Simulation summary

the (110) cubic gallium nitride surface (thickness t = 8.0 Å) was studied in BLYP, where its ionization energy equals 5.57 eV. In the lab, GaN (P63mc) shows an ionisation energy of 7.5 eV (p-type; sum of electron affinity and band gap).